SrInSnH (P3m1)
functional: PBEsol
atomic volume: 23.7 Å^3/atom

MgAs$_2$O$_6$ (C2/m)
functional: SevenNet-l3i5 (machine-learned potential)
atomic volume: 13.2 Å^3/atom

Ba$_3$Au$_2$Hg$_2$As$_4$ (P$\bar{3}$m1)
functional: PBEsol
atomic volume: 26.6 Å^3/atom

InGa$_2$AsSb$_2$ (P3m1), -3% equibiaxial strain in (10$\bar{1}$0)
functional: HSE06
atomic volume: 27.9 Å^3/atom

HfCo2Ga (Fm-3m), -1% uniaxial strain along [111]
functional: PBEsol
atomic volume: 13.1 Å^3/atom

2H-vanadium(IV) selenide
functional: LDA
remark: doubtful
atomic volume: 18.5 Å^3/atom

Ba2Mg2As2O (P63/mmc)
functional: PET-OMat-S (machine-learned potential)
atomic volume: 25.7 Å^3/atom

InGa$_3$Te$_3$S (P3m1), at 2 GPa
functional: r²SCAN+D3(BJ)
atomic volume: 27.7 Å^3/atom